MS2 predicts that MgIn2GeO6 (P4/mmm) has a D(E) averaged from about 0.2 eV below to about 0.2 eV above EF of 0.226 states/eV per atom.
PBE predicts that SiC (P-6m2) has a D(E) averaged from about 0.2 eV below to about 0.2 eV above EF of 0.285 states/eV per atom, an avg. Fermi velocity vF of 10.77 10⁵ m/s and a total energy with respect to the R3m structure of 1302 meV/atom.
r2SCAN predicts that Au2PbP2 (Cmcm) has a D(E) averaged from about 0.2 eV below to about 0.2 eV above EF of 0.310 states/eV per atom.
PBE gives MgCu2-type ZrZn2 (uniaxial [001] strain of -3%, laterally clamped) a D(E) averaged from about 0.2 eV below to about 0.2 eV above EF of 1.190 states/eV per atom.
PBE gives orthorhombic platinum monosilicide a D(E) averaged from about 0.2 eV below to about 0.2 eV above EF of 0.234 states/eV per atom.
PBE gives SrHfCu2Sb4 (P4mm) a D(E) averaged from about 0.2 eV below to about 0.2 eV above EF of 0.377 states/eV per atom.
r2SCAN predicts that BaLaCo2O6 (P4/mmm) (NSP calculation) has a D(E) averaged from about 0.2 eV below to about 0.2 eV above EF of 0.736 states/eV per atom.
WC gives Zr2NbN3 (I4/mmm) (+1.5% uniaxial strain along [001]) a D(E) averaged from about 0.2 eV below to about 0.2 eV above EF of 0.403 states/eV per atom.
PBEsol predicts that RuMoN2 (P4/mmm) has a D(E) averaged from about 0.2 eV below to about 0.2 eV above EF of 0.858 states/eV per atom and an avg. Fermi velocity vF of 3.340 10⁵ m/s.
PBEsol gives Ag3Ni2In (P-6m2) ((0001)-plane biaxial strain: +2%) a D(E) averaged from about 0.2 eV below to about 0.2 eV above EF of 0.608 states/eV per atom and a mean in-plane stress σ∥ (positive = tensile) of 3.299 GPa.
PBEsol predicts that Na6ZnSn2 (C2/m) has a D(E) averaged from about 0.2 eV below to about 0.2 eV above EF of 0.114 states/eV per atom.
r2SCAN+SOC gives Ti2CSi (Pmc2_1) (remark: doubtful) a D(E) averaged from about 0.2 eV below to about 0.2 eV above EF of 0.226 states/eV per atom.
PBEsol gives ordered W0.6Mo0.4N (P-6m2) (uniaxial [11-20] strain of +1.6%, laterally clamped) a D(E) averaged from about 0.2 eV below to about 0.2 eV above EF of 0.567 states/eV per atom, a ΔE vs. the undeformed cell of 4.962 meV/atom and a uniaxial normal stress (compression negative) of 9.789 GPa.
LDA predicts that WMoGeSi3 (Amm2) (-2.25% uniaxial strain parallel to [010]) (remark: doubtful) has a D(E) averaged from about 0.2 eV below to about 0.2 eV above EF of 0.125 states/eV per atom.
LDA predicts that Pd2RuIrGe2 (P-6m2) has a D(E) averaged from about 0.2 eV below to about 0.2 eV above EF of 0.725 states/eV per atom.
PBE gives rutile tantalum(IV) oxide a D(E) averaged from about 0.2 eV below to about 0.2 eV above EF of 0.388 states/eV per atom.